crystal & space group & case & theory & remark & result \\
\hline
Ta$_{3}$Mo$_{5}$ & Im$\bar{3}$m, #229 & neutral antisite Ta on the Mo sublattice (next to 8 Mo), 32-site supercell & DFT-HSE06 & - & density of states within about 0.4 eV of the Fermi level 0.506 states/eV per atom \\
Hg$_{3}$Zn$_{3}$S$_{4}$Se$_{2}$ & Cm, #8 & Ag dopant on a Hg site (site 2 of 3), site fraction 1/9 & mBEEF & - & calculated widest gap near the Fermi level 0.815 eV; calculated gap between filled and empty levels 0.000 eV \\
Mo$_{3}$VS$_{4}$Se$_{4}$ & Imm2, #44 & Fe dopant on a Mo site (next to 4 S and 2 Se), site fraction 1/6 & r2SCAN+rVV10 & - & lattice constant a 3.216 Å; lattice constant b 25.42 Å; lattice constant c 5.567 Å; mean distance from the doped site to its 6 nearest neighbours 2.346 Å; change in volume per atom -0.676 % \\
LaZrPd$_{2}$Sb$_{2}$ & - & film, in (11$\bar{2}$0) orientation,, thickness: approx. 9 Å, indexing: ordered cell, substitution: Gd for outermost La & DFT-r2SCAN & - & magnetic moment 0.8 μB per atom \\
YSc4AlN6 & C2/m & (100) surface, 14.2 Å film & PET-OMat-S+D3(BJ) (machine-learned potential) & doubtful: the cell's symmetry or starting geometry may have kept it from a lower structure & surface energy 3.1 J/m² \\
TiPdCuIn & F$\bar{4}$3m, #216 & (110) surface plane, d$_{slab}$ = 8.9 Å & DFT-PBEsol & - & surface energy 1.6 J/m² \\
LiMgSc$_{8}$Ag$_{2}$Zn$_{4}$ & P2/m, #10 & - & WC & doubtful: it includes the strain energy of another functional's geometry & formation energy -0.2 eV per atom \\
Cd$_{3}$SnSe$_{4}$ & I$\bar{4}$2m, #121 & (100) surface plane, d$_{slab}$ = 15.6 Å & r2SCAN+D3(BJ) & doubtful: it includes the strain energy of another functional's geometry & surface energy 0.7 J/m² \\
Bi$_{2}$S$_{2}$Se & Immm, #71 & (010) surface plane, d$_{slab}$ = 5.5 Å & DFT-PBEsol & - & electron affinity 4.0 eV \\
Ta$_{2}$CN & Cmc2$_{1}$, #36 & neutral antisite C on the N sublattice, 32-site supercell & r2SCAN-L & - & density of states within about 0.4 eV of the Fermi level 0.559 states/eV per atom \\
monoclinic GeO2 & P21/c & (001) surface, 9.6 Å film & r2SCAN+rVV10 & - & electron affinity 5.2 eV \\
BaCaCu$_{2}$Si$_{2}$ & P$\bar{3}$m1, #164 & Sb dopant on a Si site, site fraction 1/8 & MACE-MPA-0 (machine-learned potential) & - & substitution energy -0.9 eV \\
Ca$_{3}$N & P6$_{3}$/mcm, #193 & neutral H interstitial defect, Ca-rich environment, 24 atoms per supercell & DFT-PBEsol & - & formation energy -0.7 eV \\
Hf$_{6}$CN$_{2}$ & P$\bar{3}$1m, #162 & neutral N vacancy, 27-site supercell & optB88-vdW & - & density of states within about 0.4 eV of the Fermi level 0.743 states/eV per atom \\
Hf$_{4}$Zr$_{2}$CN$_{5}$ & C2/m, #12 & P dopant on a N site (site 2 of 3), site fraction 1/15 & DFT-PBEsol & - & substitution energy 3.3 eV \\
MgBeHg8S4Se6 & C2 & - & DFT-HSE06 & doubtful: it includes the strain energy of another functional's geometry & energy of mixing from MgHg4S2Se3 and BeHg4S2Se3 in the Imm2 structure -9.551 meV/atom \\